Simulation summary

| Crystal | Space group | Case | Theory | Remark | Result |
|---|---|---|---|---|---|
| 4H-silicon carbide | - | Cl_C–Sc_Si, 4H polytype, charge -1, spin 1/2, on the hexagonal site of C and the quasi-cubic site of Si, about C1 symmetry, nucleus: Sc with 3 C at 2.06 to 2.14 Å and 1 Cl at 2.33 Å, part of the defect, 3.7 Å from the atom with the most spin | r2SCAN on HSE06 geometries | not checked against measurements | quadrupole coupling eQVzz/h of ⁴⁵Sc -28.5 MHz |
| m-zirconia | - | Nb_Zr–Sc_Zr, charge +1, spin 1/2, about C1 symmetry, nucleus: Sc with 7 O at 2.12 to 2.31 Å, part of the defect, 2.2 Å from the atom with the most spin | HSE06 | not checked against measurements; a lower, rearranged state exists | quadrupole coupling eQVzz/h of ⁴⁵Sc 14.4 MHz; field-gradient asymmetry η 0.20 |
| HZO | No. 7 | Sc_Hf–Si_Hf, polar orthorhombic phase, Hf and Zr in alternate (001) planes, charge 0, spin 1/2, about C1 symmetry, nucleus: Sc with 7 O at 2.04 to 2.80 Å, part of the defect, 2.8 Å from the atom with the most spin | PBEsol on HSE06 geometries | not checked against measurements; a lower, rearranged state exists | quadrupole coupling eQVzz/h of ⁴⁵Sc -19.1 MHz |
| monoclinic hafnium oxide | No. 14 | Sc_Hf–Sn_Hf, charge 0, spin 1/2, about C1 symmetry, nucleus: Sc with 7 O at 2.05 to 2.34 Å, part of the defect, 2.19 Å from the atom with the most spin | PBEsol on HSE06 geometries | not checked against measurements | quadrupole coupling eQVzz/h of ⁴⁵Sc -13.8 MHz |